First-principles data

alpha-gallium nitride, pair made of Cd substituting for Ga and Zn substituting for Ga, M<sub>tot</sub> = 2 μ_B at q = 0, M<sub>tot</sub> = 1 μ_B at q = -1 by HISS → offset ΔQ of the potential energy curve minima for charge states 0 and -1 1.85 amu^½ Å, maximum atomic displacement between charge states 0 and -1 0.12 angstrom